First-principles data

Q: What does PBEsol+D3 give for the (010) surface of BaMgSi in Pnma (11.9 Å film) (remark: doubtful: the gap is so narrow that the bands may be crossed or inverted)?
A: The calculated electronic band gap is 0.10 eV.

Task: estimate the SCAN+rVV10 result for orthorhombic InPd2Sr in No. 59.
Answer: calculated electronic band gap 0.00 eV

Task: estimate the r2SCAN meta-GGA result for rhombohedral BiCs3Te3 in No. 160.
Answer: calculated electronic band gap 1.14 eV

Task: estimate the rSCAN result for a sheet of monoclinic tungsten dioxydifluoride (WO2F2) in No. 9 (2 ML).
Answer: calculated electronic band gap 2.51 eV

Task: estimate the r2SCAN+SOC result for monoclinic AgPdF4 (001) in No. 14 (8.4 Å thick film) (remark: doubtful: a missing or small moment may come from starting with too little spin, or none).
Answer: calculated electronic band gap 0.00 eV

Task: estimate the HSE06 hybrid DFT result for tetragonal NiPt4V5 (101) in No. 123 (5.3 Å thick film).
Answer: calculated electronic band gap 0.00 eV

Task: estimate the rVV10 result for monoclinic NbHf2Te6 in No. 12.
Answer: calculated electronic band gap 0.00 eV

Task: estimate the HSE06 hybrid DFT result for orthorhombic Ga2Zn2Au7 (010) in No. 44 (6.2 Å thick film).
Answer: calculated electronic band gap 0.00 eV

Task: estimate the rev-vdW-DF2 result for the (10-10) surface of Mg3Y3AuCu2 in P-62m (19.2 Å film).
Answer: calculated electronic band gap 0.00 eV

Q: What does HISS+SOC give for a (10-10) film of NbTa2P3 (~10 Å thick ({11-20} of the parent hexagonal lattice), outermost Ta replaced by Mo)?
A: The calculated electronic band gap is 0.00 eV.

Task: estimate the r2SCAN+rVV10 result for orthorhombic yttrium nickelate perovskite.
Answer: calculated electronic band gap 0.00 eV

Task: estimate the rev-vdW-DF2 result for triclinic MnAsSeS3 in No. 2.
Answer: calculated electronic band gap 0.00 eV

Task: estimate the DFT (PBEsol) result for a (010) film of In5P2Sb3 (about 9 Å thick (on the ordered crystal's own axes), with Ga for the outermost In).
Answer: calculated electronic band gap 0.00 eV

Q: What does r2SCAN meta-GGA give for monoclinic Ga4P3Sb in No. 8?
A: The calculated electronic band gap is 0.68 eV.

Q: What does HSE06 hybrid DFT give for tetragonal Ga2Os2LaC in No. 123?
A: The calculated electronic band gap is 0.00 eV.

Q: What does HSE03 give for orthorhombic Cu2Ni3Co (100) in No. 31 (7.4 Å thick film)?
A: The calculated electronic band gap is 0.00 eV.

Task: estimate the HSE06 hybrid DFT result for orthorhombic Ga2NiBa (001) in No. 63 (10.6 Å thick film).
Answer: calculated electronic band gap 0.00 eV

Q: What does HSE06 hybrid DFT give for a (010) film of Ni3Co2As2 (thickness: approx. 11 Å, indexing: ordered cell, substitution: Mn for outermost Co)?
A: The calculated electronic band gap is 0.00 eV.

Task: estimate the DFT (PBEsol) result for orthorhombic K4Au2PBi in No. 38.
Answer: calculated electronic band gap 0.92 eV

Task: estimate the HSE06 hybrid DFT result for rhombohedral Zn2Hg3Te5 (11-20) in No. 160 (6.7 Å thick film).
Answer: calculated electronic band gap 1.74 eV

Q: What does DFT (PBEsol) give for a (10-10) film of MoW9Ta2 (approx. thickness: 8 Å, orientation: {211} (parent cubic basis), substitution: Nb for outermost W)?
A: The calculated electronic band gap is 0.00 eV.

Q: What does HSE06 hybrid DFT give for the (100) surface of La3Cu in Imm2 (5.4 Å film)?
A: The calculated electronic band gap is 0.00 eV.

Q: What does DFT (PBEsol) give for orthorhombic NiRu2Mo (100) in No. 44 (6.8 Å thick film)?
A: The calculated electronic band gap is 0.00 eV.

Task: estimate the HSE06 hybrid DFT result for monoclinic Ge3Te4 (010) in No. 12 (9.9 Å thick film).
Answer: calculated electronic band gap 0.00 eV

Task: estimate the DFT (PBEsol) result for B1 thulium monoantimonide (001) (12.2 Å thick film).
Answer: calculated electronic band gap 0.00 eV

Q: What does HSEsol give for orthorhombic Al4PtPd5Ca2 in No. 65?
A: The calculated electronic band gap is 0.00 eV.

Q: What does HSE06 hybrid DFT give for tetragonal Au2Nb (001) in No. 139 (18.1 Å thick film)?
A: The calculated electronic band gap is 0.00 eV.

Q: What does HSE03 give for monoclinic ZnLiRbO2 (110) in No. 12 (12.7 Å thick film)?
A: The calculated electronic band gap is 2.69 eV.

Q: What does HSE06 hybrid DFT give for monoclinic TiHfN (001) in No. 12 (4.8 Å thick film)?
A: The calculated electronic band gap is 0.00 eV.

Q: What does HSE06 hybrid DFT give for rhombohedral InAu3Sc4 in No. 166?
A: The calculated electronic band gap is 0.00 eV.

Task: estimate the HSE06 hybrid DFT result for orthorhombic SnZr3N in No. 63.
Answer: calculated electronic band gap 0.00 eV

Q: What does HSE06 hybrid DFT give for Ge2Mg2SeS2Te in Cm?
A: The calculated electronic band gap is 1.15 eV.